First-principles data

Ca3Hf2O7 (#36) / r2SCAN / net moment: 0.00 μB per atom
Bi2SbSe (0001) surface (#166) / r2SCAN+rVV10 / surface energy: 0.44 J/m²
O5U2 (#15) / r2SCAN / bulk modulus: 138 GPa
LiSc3O4 (I4/mmm), (100) surface / r2SCAN+rVV10 / work function: 2.77 eV
Ag5GeO4 (#14) / HSE06 / calculated least direct gap: 1.88 eV / calculated band gap with spin-orbit coupling: 1.65 eV / density: 7.53 g/cm³ / energy above competing phases: 18 meV/atom
SiW (110) surface (#198) / r2SCAN / surface energy: 2.34 J/m²
AsNa2S3 (#12), start: r²SCAN / G0W0@r2SCAN / least direct gap by G0W0 from r2SCAN: 4.24 eV / excess of the least direct gap over the band gap by G0W0 from r2SCAN: 0.30 eV
C7V8 (#212), N_i / r2SCAN / binding energy of one added N atom: 0.02 eV / volume that one added N atom takes up: -0.6 Å³ / change of the cell's net moment with one N atom added: 0.00 μB
luzonite AsCu3S4 / r2SCAN+rVV10 / elongation of the equilibrium shape: 1 / flatness of the equilibrium shape: 1.03 / mean surface energy of the equilibrium shape: 0.53 J/m² / formation energy of a 5 nm particle: -0.212 eV per atom / sphericity of the equilibrium shape: 0.94 / share of the equilibrium shape on {001}: 0.6 %
Chevrel phase CaMo6S8 (11-20) surface / r2SCAN / adsorption energy of H by r2SCAN: 0.10 eV / adsorption energy of CH3 by r2SCAN: 1.07 eV / adsorption energy of H less that of CH3 by r2SCAN: -0.97 eV
As3Cd2SbSn2 (#5), Mn_Sn / the study of a defect (r2SCAN+rVV10, against HSE06's band edges) / defect's formation energy in mid-gap, under the growth that favours it: 1.39 eV / defect's formation energy in mid-gap on its cheapest site, under the growth that favours it: 1.39 eV
BaCu3Si2 (C2/m), (001) surface / r2SCAN / work function: 1.52 eV
NiSiTa (#62) / r2SCAN / density: 11.19 g/cm³ / energy above competing phases: -48 meV/atom / cohesive energy: 6.47 eV/atom / states at Fermi level: 0.53 per eV per atom
epsilon-Ti2N (P42/mnm), (211) surface / r2SCAN / surface energy: 2.66 J/m²
GeLiSbSe3 (#31) / r2SCAN with spin-orbit coupling / band gap by r2SCAN with spin-orbit coupling: 0.14 eV
CsN2O6 (#15) / r2SCAN / density: 2.80 g/cm³ / energy above competing phases: 51 meV/atom / cohesive energy: 3.64 eV/atom